Simulation summary

| crystal | symmetry | theory | result |
|---|---|---|---|
| Ho$_4$GaSe$_3$ (holmium gallium selenide) | Pm$\bar{3}$m | r2SCAN+rVV10 | elastic shear modulus 51 GPa; Young's modulus (Y) 128 GPa |
| Y-Pt-Sn compound YPt$_2$Sn | P6$_3$/mmc | GGA-PBEsol | formation energy -1.0 eV/atom |